- Ni2AuSn [F-43m], on the lattice of Ni2CuSn: DFT (PBEsol) DOS near EF (about ±0.2 eV) 0.490 states/eV per atom, Fermi-surface average of vF 7.010 10⁵ m/s, maximum atom-resolved spin moment 0.000 μ_B
- GaIrCaSrO6 [Cm, monoclinic], ε_[001] = +2%, uniaxial: rMS-RPBEl DOS near EF (about ±0.2 eV) 0.398 states/eV per atom, DOS spin polarization near EF -78.15 %, maximum atom-resolved spin moment 1.066 μ_B
- Ta-Nb-Co-Al compound TaNbCo3Al3 [P4mm, tetragonal], under biaxial strain of -1% in the (001) plane: hybrid DFT (HSE06) DOS near EF (about ±0.2 eV) 0.455 states/eV per atom
- iridium mercury silicide Ir4Hg3Si [I4/mmm, tetragonal]: WC DOS near EF (about ±0.2 eV) 0.672 states/eV per atom
- Ti-Rh compound Ti5Rh3 [Im-3m, cubic]: HSE12s DOS near EF (about ±0.2 eV) 0.971 states/eV per atom
- hafnium zirconium sulfide Hf5ZrS3 [R3, rhombohedral]: SCAN DOS near EF (about ±0.2 eV) 0.280 states/eV per atom
- Ca-Y compound Ca3Y [Cmmm, orthorhombic], pressure: 8 GPa: TPSS DOS near EF (about ±0.2 eV) 1.460 states/eV per atom, Fermi-surface average of vF 1.692 10⁵ m/s
- tin telluride Sn3Te4 [R-3m, rhombohedral], under biaxial strain of +0.75% in the (0001) plane: rVV10 DOS near EF (about ±0.2 eV) 0.361 states/eV per atom, total energy per atom referenced to zero strain 0.736 meV/atom, average in-plane normal stress (+ tensile, − compressive) 0.442 GPa
- La2Pd3Au4 [Fmmm], -1% biaxial strain in the (100) plane: SOGGA DOS near EF (about ±0.2 eV) 0.408 states/eV per atom
- Zr5MoCu2 [I4/mmm]: DFT (PBEsol) DOS near EF (about ±0.2 eV) 1.120 states/eV per atom
- WNb2SiGe5 [C2, monoclinic]: DFT (PBEsol) DOS near EF (about ±0.2 eV) 0.347 states/eV per atom, shear modulus (VRH average) 126.6 GPa, Hill-averaged Young's modulus 305.6 GPa, isotropic Poisson ratio (VRH) 0.207, polycrystalline longitudinal sound velocity 6.105 km/s, polycrystalline shear wave velocity 3.712 km/s
- Nb-Cu compound Nb2Cu [P63/mmc, hexagonal]: optPBE-vdW DOS near EF (about ±0.2 eV) 0.942 states/eV per atom
- V4TiC5 [R-3m], at 1.5 GPa: DFT (PBEsol) DOS near EF (about ±0.2 eV) 0.417 states/eV per atom
- Ti-Ru-Co-Ni compound Ti4RuCo4Ni [P4/mmm, tetragonal]: rSCAN DOS near EF (about ±0.2 eV) 0.906 states/eV per atom
- yttrium scandium aluminum carbide YSc2AlC [P4/mmm, tetragonal]: hybrid DFT (HSE06) DOS near EF (about ±0.2 eV) 0.119 states/eV per atom, shear modulus (VRH average) 83.96 GPa, Hill-averaged Young's modulus 196.3 GPa, second-order elastic constant C11 212.3 GPa, second-order elastic constant C12 53.84 GPa, second-order elastic constant C13 32.69 GPa
- Ta2CuCo3Ni2 [Cmmm]: DFT (r2SCAN) DOS near EF (about ±0.2 eV) 0.324 states/eV per atom, shear modulus (VRH average) 118.5 GPa, Hill-averaged Young's modulus 306.1 GPa, isotropic Poisson ratio (VRH) 0.292, polycrystalline longitudinal sound velocity 5.685 km/s, polycrystalline shear wave velocity 3.082 km/s
- Ta-Mo compound Ta7Mo [P4/mmm, tetragonal], under biaxial strain of +2% in the (001) plane: DFT (PBEsol) DOS near EF (about ±0.2 eV) 1.241 states/eV per atom, average in-plane normal stress (+ tensile, − compressive) 4.968 GPa
- Cr-Sn compound Cr3Sn [Pm-3n, cubic]: AM05 DOS near EF (about ±0.2 eV) 0.935 states/eV per atom
- Cs-Rb-Cu-Sn compound CsRb3Cu2Sn2 [Pm, monoclinic]: DFT-LDA DOS near EF (about ±0.2 eV) 0.710 states/eV per atom
- LuCuO3 [Pm-3m], on the lattice of LaCuO3: TM DOS near EF (about ±0.2 eV) 0.221 states/eV per atom
- Ce-Co-Ga compound CeCo2Ga2 [I4/mmm, tetragonal]: PBEsol+SOC DOS near EF (about ±0.2 eV) 1.561 states/eV per atom, maximum atom-resolved spin moment 0.013 μ_B
- η-Sn4Au [Ccce, orthorhombic], ε_[010] = +1%, uniaxial: mBEEF DOS near EF (about ±0.2 eV) 0.420 states/eV per atom
- Sr-Pt-Au compound Sr6Pt2Au [P-31m, trigonal], +2.4% equibiaxial strain in (0001), other strain components zero: MS-PBEl (remark: doubtful: the k-mesh, or the interpolation on it, may be too coarse) DOS near EF (about ±0.2 eV) 0.561 states/eV per atom
- VIr [Pm-3m]: DFT-LDA DOS near EF (about ±0.2 eV) 2.075 states/eV per atom, Fermi-surface average of vF 2.816 10⁵ m/s, DOS spin polarization near EF 12.47 %, maximum atom-resolved spin moment 0.688 μ_B
- Fe-Pt-Ni compound Fe2Pt2Ni3 [Cmmm, orthorhombic]: DFT (PBEsol) DOS near EF (about ±0.2 eV) 1.142 states/eV per atom, DOS spin polarization near EF -51.70 %, maximum atom-resolved spin moment 2.618 μ_B
- Co3Pt7 [C2/m]: DFT (r2SCAN) DOS near EF (about ±0.2 eV) 0.815 states/eV per atom, DOS spin polarization near EF -36.11 %, maximum atom-resolved spin moment 2.281 μ_B
- Ta3TiCr2Pt2 [I4mm]: hybrid DFT (HSE06) DOS near EF (about ±0.2 eV) 0.564 states/eV per atom
- MoWCo4Ni2 [Cmmm], +2.4% biaxial strain in the (010) plane: BLYP DOS near EF (about ±0.2 eV) 1.177 states/eV per atom
- Co2Ni2Cu3 [Imm2], at 4 GPa: vdW-DF2 DOS near EF (about ±0.2 eV) 1.042 states/eV per atom, DOS spin polarization near EF -67.49 %, maximum atom-resolved spin moment 1.510 μ_B
- Nb-Al-In compound Nb6AlIn [Pm-3, cubic]: LDA (VWN) DOS near EF (about ±0.2 eV) 1.426 states/eV per atom
- Fe-Rh-Pt compound Fe5RhPt2 [I4/mmm, tetragonal]: MS-PBEl DOS near EF (about ±0.2 eV) 0.938 states/eV per atom, DOS spin polarization near EF -40.36 %, maximum atom-resolved spin moment 2.931 μ_B
- Ir7Sn [Fm-3m], +1.6% uniaxial strain along [110]: MVS DOS near EF (about ±0.2 eV) 0.659 states/eV per atom